{"formula": "Pb2SSe", "sg": "R-3m", "case": "under biaxial strain of +4.5% in the (0001) plane", "xc": "GGA-PBEsol", "E_strain [meV per atom]": 24.50, "⟨σ_∥⟩ (tension positive) [GPa]": 3.136}
{"formula": "Cd3MnTe4", "sg": "Pmm2", "xc": "GGA-PBEsol", "average volume per atom [Å³/atom]": 33}
{"formula": "TaZrN2", "sg": "P-6m2", "xc": "GGA-PBEsol", "remark": "without LO-TO splitting", "ω_max(Γ) [cm^-1]": 661}
{"formula": "NaLi2CuS2", "sg": "P-6m2", "xc": "SevenNet-0 (machine-learned potential)", "average volume per atom [Å³/atom]": 16}